Calculated properties

crystal	space group	system	method	remark	result
amorphous SiO_x (x = 1.5) in a supercell of composition Si$_{44}$O$_{66}$	-	reaction Si-O + NH3 → Si-NH2 + H-O of one molecule with one Si-O bond, for a representative 1.62 Å Si–O bond, attacked Si coordinated by 3 O and 1 Si, leaving O by 2 Si, Si–O–Si angle 150°	r2SCAN+rVV10	this method missed its lab check on reaction energies; the glass is a bond-switching model; other bonds change too	G(products) − G(reactants) at 25 °C with each gas at 1 bar 1.74 eV; G(products) − G(reactants) at 400 °C with each gas at 1 bar 2.39 eV; G(products) − G(reactants) at 900 °C with each gas at 1 bar 3.20 eV
amorphous In-Zn-O with In:Zn = 2:1	-	In atom (bonded to 6 O; 3.75 Å from the defect) at an O vacancy holding one H (charge +1; as H on metal; the missing O was bonded to 2 In and 1 Zn; nearest metals Zn at 1.8 Å, In at 2.1 Å, In at 2.6 Å, In at 3.7 Å and Zn at 3.8 Å)	LAK on r2SCAN geometries	such values missed their lab check, which had only other elements; a learned potential made the glass; includes a lasting rearrangement of the glass; the sign means little, as η is near 1	nuclear quadrupole interaction constant C_Q(¹¹⁵In) 303 MHz
amorphous In-Ga-Zn oxide (In:Ga:Zn = 1:3:6)	-	Ga atom (bonded to 5 O at 1.82 to 2.07 Å), defect-free, quenched sample 6	HSE06 on r2SCAN geometries	such values missed their lab check; a learned potential made the glass	⁷¹Ga quadrupolar coupling constant C_Q -23.3 MHz
the reaction CH3NH2* → CH3NH* + H* on Al/Ru-terminated RuAl(110)	-	-	optB88-vdW//rev-vdW-DF2	the same calculation in rev-vdW-DF2 missed its lab check	intrinsic activation energy of the surface step, from the adsorbed reactant 1.13 eV; energy of the activated complex relative to the reactant in the gas phase -0.11 eV
ordered Hf$_{0.5}$Zr$_{0.5}$O$_2$	Pc	Al$_{Hf}$–Ti$_{Hf}$ center, polar orthorhombic phase, Hf and Zr in alternate (001) planes, charge -2, spin 1/2, about C1 symmetry, nucleus: Ti with 6 O at 1.98 to 2.19 Å, part of the defect and with the most spin	DD-PBE0 on HSE06 geometries	transition-metal guests' couplings missed their lab check; much of the isotropic part may be the PAW potential's error; the orbital term is left out, and may be large	isotropic part of the ⁴⁷Ti hyperfine tensor 40.7 MHz
hydroxylated MgO(111) surface carrying 13.1 bridging OH groups per nm²	-	etch step *Mg + *OH + HF(g) → *Mg-F + H2O(g) (HF turning OH into H2O), 0.91 nm² surface cell	HSE06-D3(BJ)//r2SCAN+rVV10	-	theoretical HOMO–LUMO gap of the thin slab before the step, including surface states 3.80 eV; vacuum-referenced highest occupied eigenvalue of the slab prior to the step -4.52 eV; pre-reaction lowest unoccupied energy level of the slab with respect to vacuum -0.72 eV; theoretical electronic gap of the thin product slab (surface states included, no gas-phase products present) 3.86 eV; slab HOMO energy vs. vacuum after reaction, with any gas-phase product removed -4.82 eV; vacuum-referenced energy of the slab's lowest unoccupied state after reaction and desorption of any volatile product -0.95 eV
reaction Co(iPr-dad)2(g) + 2/3 Si3H8(g) → CoSi2(s) + 2 iPr-dad(g) + 8/3 H2(g)	-	iPr-dad: 1,4-diisopropyl-1,4-diazabutadiene	r2SCAN+rVV10//rev-vdW-DF2	this method missed its lab check, putting depositions too far uphill	electronic contribution to the reaction energy -0.80 eV; Δ$_r$G at 200 °C, p$_i$ = 1 bar for every gas -2.77 eV; Δ$_r$G at 300 °C, p$_i$ = 1 bar for every gas -3.15 eV; Δ$_r$G at 400 °C, p$_i$ = 1 bar for every gas -3.52 eV
dissociation of adsorbed IrCl3 into adsorbed IrCl2 and Cl on Zn-precovered Ir(111) (15.5 Zn atoms per nm²)	-	1.03 nm² cell	RPBE//rev-vdW-DF2	-	energy of the activated complex relative to the reactant in the gas phase -1.95 eV; TS energy shift, covered minus clean surface, gas-referenced 0.68 eV
O diffusion along the coincidence interface of Mo(110) with N-terminated TiN(111)	-	matched at 14:13 surface cells, rotated by 0.8°, TiN strained by 0.2% and -2.7%	r²SCAN	this method missed its lab check; an idealized interface	Q ∥ [$\bar{1}$11] (incl. any defect formation) 1.88 eV; Q ∥ [1$\bar{1}$2] (incl. any defect formation) 1.88 eV
the transition state of the gas-phase abstraction Mo((CH3)3CN)2(N(CH3)2)2 + CH3 → Mo(CH3C(CH2)(CH3)N)((CH3)3CN)(N(CH3)2)2 + CH4	-	doublet path	ωB97X-D3(BJ)	-	d(C–H) of the breaking bond 1.34 Å; Mayer bond index of the breaking C···H bond 0.51; forming C–H bond length 1.35 Å; Mayer bond order of the developing carbon–hydrogen bond 0.55
solid Sc(C13H28N3)3 (C13H28N3 has SMILES CC(C)N=C([N-]C(C)C)N(C(C)C)C(C)C)	-	molecular crystal, P21/c symmetry, primitive-cell Z = 4, hypothetical structure with the Ce analogue as template	rev-vdW-DF2	this method missed its lab check on differences between like compounds; this functional's sublimation energies depend on the pseudopotentials	static sublimation energy without vibrational contributions 178.0 kJ mol⁻¹; subl. enthalpy (298 K, ΔE$_{static}$ − 2RT approximation) 173.1 kJ mol⁻¹; crystal dissociation energy into unrelaxed monomers 186.1 kJ mol⁻¹; monomer relaxation energy E(optimized) − E(crystal geometry) -8.1 kJ mol⁻¹
rearranged form of amorphous SiO2 with OH, then modified (added HCl: 1.4 per nm²)	-	recoil ejection of SiCl(OH) from the surface, kick along the outward normal to the group SiCl(OH) as a whole, which has 2 Si-O bonds to the surface and whose Si lies 2.65 Å below the highest atom, 1.45 nm² cell at 0 K, one trajectory after a recoil of 17.84 eV	r2SCAN molecular dynamics	may be off, as the trajectory didn't conserve energy well; a learned potential made the glass	increase in potential energy at t = 170.2 fs 11.94 eV